At the DFT-r2SCAN level, Hf3Co (space group Cmcm) shows a formation energy of -0.16 eV per atom.
According to vdW-DF3-opt2, ordered GaTe0.5Se0.5 (space group R3m) has a formation energy of -0.41 eV per atom.